Simulation summary

r²SCAN run on tetragonal Li₄MgP₂ (No. 136) (remark: doubtful) finished: hole eff. mass (directional harmonic avg.) = 0.606 m₀
HSE06 run on triclinic FeCuBr₂I₂ (No. 1), +1% biaxial strain in the (010) plane finished: hole eff. mass (directional harmonic avg.) = 2.318 m₀, maximum atom-resolved spin moment = 3.932 Bohr magnetons, E_strained − E_unstrained = 0.327 meV/atom, average in-plane stress (σxx + σyy)/2 (tensile > 0) = 0.138 GPa
TASK run on monoclinic C₆H₃Cl₃ (No. 15), at 4 GPa finished: hole eff. mass (directional harmonic avg.) = 1.501 m₀
MS-PBEl run on Cs2LiYI6 (Fm-3m), +1% uniaxial strain along [110] (remark: doubtful) finished: hole eff. mass (directional harmonic avg.) = 1.108 m₀
HSE06 run on Rb2LaSbTe3S (Pm) (remark: doubtful) finished: hole eff. mass (directional harmonic avg.) = 0.679 m₀
MS-PBEl run on Cd3Zn5Te8 (R3m) finished: hole eff. mass (directional harmonic avg.) = 0.265 m₀
PBEsol run on pyrochlore In₂Ge₂O₇, -1.5% biaxial strain in the (111) plane finished: hole eff. mass (directional harmonic avg.) = 1.822 m₀, E_strained − E_unstrained = 4.696 meV/atom, average in-plane stress (σxx + σyy)/2 (tensile > 0) = -4.595 GPa
PBEsol run on α-Si₃N₄, +1.8% shear strain between [0001] and [11-20] (remark: doubtful) finished: hole eff. mass (directional harmonic avg.) = 1.348 m₀
MS0 run on orthorhombic Ti₂N₂O (No. 36) (remark: doubtful) finished: hole eff. mass (directional harmonic avg.) = 1.948 m₀
PBEsol run on tetragonal SnNa₂MgS₄ (No. 111) (remark: doubtful: two programs disagree under PBEsol) finished: hole eff. mass (directional harmonic avg.) = 1.428 m₀
r²SCAN run on ordered In₀.₇₅Ga₀.₂₅Te, 2D sheet, -0.75% uniaxial strain along a shortest lattice vector finished: hole eff. mass (directional harmonic avg.) = 2.780 m₀, E_strained − E_unstrained = 0.365 meV/atom, uniaxial stress (tension positive) = -0.374 N/m
PBEsol run on monoclinic TiPbBaSe₄ (No. 11) (remark: doubtful) finished: hole eff. mass (directional harmonic avg.) = 0.960 m₀
LAK run on tetragonal AgK₂Br₇ (No. 139) finished: hole eff. mass (directional harmonic avg.) = 0.391 m₀
optB88-vdW run on trigonal CsGeO₆Cl (No. 149), -0.8% uniaxial strain along [11-20] (remark: doubtful) finished: hole eff. mass (directional harmonic avg.) = 5.629 m₀
HSE06 run on tetragonal In₂CaSe₄ (No. 111) (remark: doubtful) finished: hole eff. mass (directional harmonic avg.) = 1.605 m₀
mBJ run on CO₂-III (No. 64) finished: hole eff. mass (directional harmonic avg.) = 4.956 m₀
PBEsol run on trigonal ordered Zn₀.₅Hg₀.₅S (No. 156), at 2 GPa finished: hole eff. mass (directional harmonic avg.) = 0.191 m₀
r²SCAN+D3(BJ) run on trigonal Al₂Mg₂Se₅ (No. 164), +1.5% shear strain between [1-100] and [0001] finished: hole eff. mass (directional harmonic avg.) = 0.801 m₀, E_strained − E_unstrained = 0.204 meV/atom, stress in shear = 0.191 GPa
LDA run on Ba3MgTa2O9 (P-3m1) (remark: doubtful) finished: hole eff. mass (directional harmonic avg.) = 1.275 m₀
TPSS run on hexagonal SnC (No. 186), +1.6% uniaxial strain along [11-20], other dimensions held finished: hole eff. mass (directional harmonic avg.) = 0.167 m₀
PBEsol+D3 run on triclinic C₂₂H₃₂Se₄ (No. 2) finished: hole eff. mass (directional harmonic avg.) = 1.613 m₀
rev-vdW-DF2 run on monoclinic SnTi₂Hf₂S₁₀ (No. 12), +2.4% biaxial strain in the (100) plane, other dimensions held finished: hole eff. mass (directional harmonic avg.) = 0.750 m₀, E_strained − E_unstrained = 8.180 meV/atom, average in-plane stress (σxx + σyy)/2 (tensile > 0) = 2.643 GPa
r²SCAN run on orthorhombic Cd₄PbS₃Se₂ (No. 44) finished: hole eff. mass (directional harmonic avg.) = 1.590 m₀
vdW-DF-cx run on CaPbTe2 (P4/mmm) finished: hole eff. mass (directional harmonic avg.) = 0.122 m₀, Hill-averaged Poisson ratio = 0.262, isotropic aggregate VP = 3.659 km/s, aggregate shear-wave velocity VS = 2.079 km/s, Debye temperature derived from elastic moduli = 214.3 K
HSE06 run on monoclinic Ga₂S₃ (No. 9), +3.6% biaxial strain in the (001) plane (remark: doubtful: two programs disagree under PBEsol) finished: hole eff. mass (directional harmonic avg.) = 1.056 m₀, E_strained − E_unstrained = 7.646 meV/atom
PBEsol run on rhombohedral La₂Mg₃O₆ (No. 160) finished: hole eff. mass (directional harmonic avg.) = 2.532 m₀
TASK run on tetragonal AuRbCs₄O₂S (No. 123) (remark: doubtful) finished: hole eff. mass (directional harmonic avg.) = 1.968 m₀
PBEsol run on CaTiO3 (Amm2) finished: hole eff. mass (directional harmonic avg.) = 1.274 m₀
WC run on tetragonal MnBeS₂ (No. 122), at 3 GPa finished: hole eff. mass (directional harmonic avg.) = 1.245 m₀, maximum atom-resolved spin moment = 3.747 Bohr magnetons
rVV10 run on C6H12S2 (P-1) (remark: doubtful) finished: hole eff. mass (directional harmonic avg.) = 4.763 m₀
r²SCAN run on monoclinic MgLuF₅ (No. 15) (remark: doubtful) finished: hole eff. mass (directional harmonic avg.) = 4.979 m₀
HSE06+D3(BJ) run on C10H5ClO3 (P-1), at 4 GPa (remark: doubtful) finished: hole eff. mass (directional harmonic avg.) = 5.586 m₀